Computed values

Compound; Space group; Case; Method; Conduction-band effective mass [m_e]
rhombohedral Al₅B₂P₂As₅; No. 160; +3% (0001) biaxial strain, out-of-plane dimension fixed; r2SCAN; 0.26